DFT results

triclinic C7H7IO4 [P-1, no. 2]
functional: rVV10
remark: doubtful
hole effective mass (harmonic mean over directions): 1.730 m_0

B2PAs [I-42d], +1.6% uniaxial strain along [001]
functional: TASK
hole effective mass (harmonic mean over directions): 0.217 m_0